Indium incorporated on the zinc sublattice (next to 5 Pt and 1 Zn) in Zn3Pt3Ge2 in Pm (on 1 of 12 sublattice sites) was studied in DFT-PBE, where its mean density of states in a window of roughly ±0.4 eV centred on EF equals 0.305 states/eV per atom.
Within DFT-PBEsol, BaN2 (010) in C2/c (4.4 Å thick film) is found to have an average nearest-neighbor distance of 1.704 Å, a slab thickness d between the centres of the outermost atoms of 2.853 Å and a minimum atomic pair distance r_min of 1.219 Å.
Within DFT (LDA), cesium incorporated on the barium sublattice in orthorhombic TiBaO3 (biaxial ε∥ = +1% on (001), doping level 1/6) is found to have a substitution energy E_sub of 5.46 eV.
bronze-phase TiO2 was studied in DFT-PBE, where its minimum atomic pair distance r_min equals 1.774 Å.